DFT results

Task: estimate the r²SCAN+rVV10 result for Ga2SbAs (I-42d).
Answer: electric field gradient (EFG) Vzz at gallium nuclei -0.44 ×10²¹ V/m², Ga-site field-gradient asymmetry parameter 0.19, Ga quadrupolar coupling constant CQ (absolute value) 1.81 MHz, highest Ga NQR frequency 0.912 MHz, electric field gradient (EFG) Vzz at antimony nuclei -0.80 ×10²¹ V/m² and Sb-site field-gradient asymmetry parameter 0.00